First-principles data

| crystal | space group | system | functional | remark | result |
|---|---|---|---|---|---|
| Mg12Ag2AlGa | Cmmm | - | PBEsol | - | density ρ 3.064 g/cm^3; mean nearest-neighbour distance 2.938 Å; unit-cell edge length a 6.421 Å; lattice constant b 15.91 Å; c 6.409 Å; mean bond length at the Al site for 12-fold coordination 2.998 Å |
| AlCoIrTa | R3m, No. 160 | neutral V_Ir, 32-atom cell, from the pure elements | HSE06 | doubtful: it includes the strain energy of another functional's geometry | formation energy 5.09 eV |
| CdIn2SnAs4 | I-42m | - | r²SCAN | - | formation energy per atom -0.30 eV/atom |
| Sr5Ge2Si | I4/mcm, No. 140 | - | PBEsol | doubtful: it relaxed to a cell whose proportions differ from the given one's by over 8% | DOS near E_F (about ±0.4 eV) 0.513 states/eV per atom |
| Al3Sc9N2 | P-3m1, No. 164 | neutral V_Sc (13-fold site), 28-atom cell, from the pure elements | r2SCAN+rVV10 | doubtful: it includes the strain energy of another functional's geometry | formation energy 2.19 eV |
| (001) PdRa2O3 surface | Immm, No. 71 | 13.5 Å film | HSE06 | - | conduction band minimum below the vacuum level 1.26 eV |
| WSrO4 | Cmc2_1, No. 36 | - | HISS | - | computed direct gap E_g,dir 4.595 eV |
| WV2SiGe5 | P1, No. 1 | - | r²SCAN | - | DOS near E_F (about ±0.4 eV) 0.423 states/eV per atom; ΔH_mix relative to V2WSi6 (C222) and V2WGe6 (C222) 17.62 meV per atom |
| SnCs2BrI3 | Immm, No. 71 | neutral V_I (2-fold site), 35-atom cell | r²SCAN | doubtful: a label or description may not fit the structure that was computed | mean outward NN displacement Δr around the defect 0.160 Å; maximum displacement of a host atom from its unrelaxed position 0.584 Å |
| Rb2PBr5 | I4mm | - | PBEsol | - | incompressibility 12 GPa |
| PdRhCa2N | P4/mmm, No. 123 | neutral Pd_Ca, 40-atom cell | r²SCAN | - | maximum displacement of a host atom from its unrelaxed position 0.301 Å |
| InIr2W | P4/mmm, No. 123 | - | LDA | - | DOS near E_F (about ±0.2 eV) 0.444 states/eV per atom; average Fermi velocity 6.894 10⁵ m/s |
| BaPdAgZn | R3m | (11-20) surface, 11.2 Å film | PBEsol | - | work function Φ 3.19 eV |
| (110) Sn4Au2Ni surface | C2/m, No. 12 | 7.7 Å film | HSE06 | - | work function Φ 4.33 eV |
| Ga3InNi4La2 | P-4m2, No. 115 | neutral La_i, 30-atom cell, from the pure elements | rev-vdW-DF2 | doubtful: it includes the strain energy of another functional's geometry | formation energy 3.17 eV |
| In2K2AsP | P-1, No. 2 | - | HSE06 | - | formation energy per atom -0.48 eV/atom |